Calculated properties

crystal; space group; functional; volume per atom [Å³ per atom]
LaYGa₂O₆; R32; PBEsol; 11.3
PbB2Se4; I422; r2SCAN; 22.3
BaSrO₂; P-6m2; r2SCAN; 18.7
trinickel silicide; Pm-3m; PBEsol; 10.4
K5LiSb2; R-3m; r2SCAN; 37.9
Mg3BePo4; P-43m; PET-MAD-S 1.6 (machine-learned potential); 33.6
BaLaS2F; P4/nmm; PET-MAD-S 1.6 (machine-learned potential); 26.0
Mg2Ag3PdAl4; P1; SOGGA; 16.7
Zn₂Si₂P₃Sb; C2; HISS; 20.6
Pd₃AuSn₆; R-3m; r2SCAN; 22.2
PdCoNiRhO₆; R3; PET-OMat-S (machine-learned potential); 10.2
Sc₅RuPd₄; P4/mmm; PET-OMat-S (machine-learned potential); 17.9